Simulation summary

SiI4 adsorbed on silanol-terminated α-cristobalite SiO2(101), 4.9 single (non-geminal) silanols per nm², undissociated, 0.61 molecules/nm² / rev-vdW-DF2//r²SCAN+rVV10 (remark: the same calculation in r2SCAN+rVV10 missed its lab check) / adsorption energy (negative if bound) -0.54 eV